First-principles data

[r2SCAN+rVV10] bare Ru(0001), surface Ru atom (bonded to 9 Ru, and to Cl of the adsorbate; level with the adsorbate-free surface's top heavy atom; one of 5 alike) beside reacted SiMeCl3 (split into CH3Cl2Si (on Ru) and Cl (on Ru)), coverage 0.99 per nm² (remark: other products may be lower): shortest Ru-Ru bond distance = 2.58 Å, longest Ru–Ru bond length = 2.74 Å, surface–adsorbate Ru–Cl bond length = 2.45 Å
[r2SCAN+rVV10] α-cristobalite SiO2(101) with 4.9 Q³ silanols/nm², C atom (in C8H19MoN2; bonded to N and 3 C; one of 2 alike) of the adsorbed product of the step O-Mo(NtBu)2(NMe2)* → O-MoH(NtBu)2* + MeN=CH2 (earlier: Mo(NtBu)2(NMe2)2 binds at O-H and loses NMe2 as HNMe2), adsorbate coverage of 0.61 per nm² (remark: the product may have lower forms): bond distance R(C–N) = 1.45 Å, d(C–C) = 1.53 Å, height above the topmost non-hydrogen atom of the adsorbate-free surface = 2.3 Å
[r2SCAN+rVV10//rev-vdW-DF2] Si2* dissociation to 2 Si* on Mo(110) (remark: not checked against measurements): ΔEr (each adsorbed species calculated separately) = 0.09 eV
[ωB97M-V//r2SCAN+rVV10] EtI adsorbed on hydroxylated monoclinic ZrO2(-111), with 4.5 bridging OH per nm², adsorbed without dissociation, 0.75/nm² (remark: not checked against measurements): adsorption energy (negative if bound) = -0.80 eV
[LAK on r2SCAN geometries] amorphous In-Ga-Zn-O (In:Ga:Zn = 1:3:2), O atom (bonded to 1 Ga and 2 Zn; 1.78 Å from the defect) at interstitial H (charge +1; as a hydroxyl; nearest metals Ga at 2.4 Å, Zn at 2.6 Å, In at 2.6 Å, Ga at 2.7 Å and Zn at 2.9 Å) (remark: such values missed their lab check; a learned potential made the glass): NQCC C_Q for ¹⁷O = -3.25 MHz
[rev-vdW-DF2//r2SCAN+rVV10] fivefold-coordinated site on the α-AlF3 (01-12) surface, reaction Al* + 3 F* + SiCl4(g) → Al vacancy + AlF2Cl(g) + SiFCl3(g) at a top Al atom (originally bonded to 5 F), 1.92 nm² slab cell (remark: r2SCAN+rVV10 missed its lab check on which materials etch): overall reaction energy per removed atom = 4.51 eV
[B2GP-PLYP-D3(BJ)//ωB97X-D3(BJ)] gaseous V(NMe2)4⁻, triplet, anion of: tetrakis(dimethylamido)vanadium (remark: the singlet is spin-contaminated, so the true gap is probably about twice this): S–T gap E_singlet − E_triplet (without ZPVE) = 0.45 eV
[r2SCAN+rVV10//rev-vdW-DF2] SiI3N(C(CH3)(NCH(CH3)2))(CH(CH3)2) adsorbed on Ni-terminated δ-Ni2Si(100) (axes b < a < c) (remark: the same calculation in rev-vdW-DF2 missed its lab check on binding energies; a lower, chelated state may have been missed): ΔG of adsorption at 200 °C and a pressure of 10 Pa, harmonic adsorbate model = -0.62 eV, ΔG of adsorption at 300 °C and a pressure of 10 Pa, harmonic adsorbate model = -0.29 eV, ΔG of adsorption at 400 °C and a pressure of 10 Pa, harmonic adsorbate model = 0.04 eV
[r2SCAN molecular dynamics] carborundum (SiC) (P63mc, no. 186), Si recoil, 4H polytype, PKA on one of the inequivalent sites with 4 C nearest neighbors, 192-atom supercell at 0 K, recoil along [0.71 0.07 -0.78 1], 22° from the direction to a bonded neighbor, impact parameter 0.7 Å with the C atom 1.8 Å ahead (remark: not checked against measurements; from the kinematics of one head-on collision with a free atom): kinematic threshold energy Eth of incident H ions for any lasting lattice damage = 482 eV, kinematic threshold energy Eth of incident He ions for any lasting lattice damage = 148 eV, kinematic threshold energy Eth of incident B ions for any lasting lattice damage = 80.4 eV, kinematic threshold energy Eth of incident F ions for any lasting lattice damage = 67.0 eV, kinematic threshold energy Eth of incident Ar ions for any lasting lattice damage = 66.5 eV, kinematic threshold energy Eth of incident As ions for any lasting lattice damage = 81.3 eV
[r2SCAN+rVV10] bare tungsten(110), full inhibitor layer of (diethylamino)trimethylsilane (bound by SiMe3(NEt2) → SiC7H18N* + ½ H2), grafting density 2.0 molecules/nm², 1.48 nm² simulation cell: mean Si-W bond length to the surface = 3.15 Å, mean C-W bond length to the surface = 2.38 Å, mean N-W bond length to the surface = 2.46 Å, average Bader partial charge of the largest surface-bound fragment of a molecule = -0.72 e, Δμ per cell vs. the uninhibited surface (positive for positive end outward) = 1.73 e Å
[r2SCAN+rVV10] SiCl2 adsorbed on the clean Cu(111) surface, adsorbed without dissociation, 1.14/nm² (remark: a lower site may have been missed; at best metastable, as a reacted form is lower in r2SCAN+rVV10): shortest bond from adsorbate Si to surface Cu = 2.27 Å, maximum adsorption-induced Si–Cl bond length change = -0.003 Å
[LDA] layered hexagonal AlN co-doped with 16.7 cat% Mg and 8.33 cat% Ta, held flat, epitaxially strained to the (0001) plane of the wurtzite phase at -1% biaxial strain, single Al36Mg8Ta4N48 SQS (remark: not checked against measurements): total energy relative to the wurtzite-structure film = 359.5 meV per formula unit